With r2SCAN meta-GGA, we obtain for an O atom (bonded to 1 In and 3 Zn; 3.94 Å from the defect) at an O vacancy holding two H (charge 0; as two H on metals; the missing O was bonded to 1 In, 1 Ga and 1 Zn; nearest metals Ga at 1.8 Å, Zn at 2.2 Å, In at 2.3 Å, Zn at 2.8 Å and Ga at 3.6 Å) in amorphous InGaZnO4 (remark: such values missed their lab check; a learned potential made the glass; includes a lasting rearrangement of the glass) a ¹⁷O quadrupole coupling constant (C_Q) of 1.62 MHz and an asymmetry parameter of the nuclear quadrupole interaction of 0.73.